Calculated properties

r2SCAN+rVV10 gives an N atom (bonded to 2 C and Zr) of intact adsorbed Zr(NMe2)4 on bare α-Al2O3(0001) (coverage 0.73 per nm²) an internuclear distance of the nitrogen-carbon bond of 1.45 Å, an internuclear distance of the nitrogen-zirconium bond of 2.11 Å and a height along the surface normal, measured from the adsorbate-free slab's topmost heavy atom of 3.9 Å.
r2SCAN+rVV10 gives an N atom (in C8H21HfN2; bonded to 2 C and Hf; one of 2 alike) of the adsorbed product of the step O-Hf(NEt2)3* → O-HfH(NEt2)2* + EtN=CHMe (earlier: Hf(NEt2)4 binds at O-H and loses NEt2 as HNEt2) on α-cristobalite SiO2(101) with 4.9 single silanols per nm² (coverage 0.61 per nm²) (remark: the product may have lower forms) an internuclear distance of the nitrogen-carbon bond of 1.46 Å, an internuclear distance of the nitrogen-hafnium bond of 2.01 Å and a height along the surface normal, measured from the adsorbate-free slab's topmost heavy atom of 2.6 Å.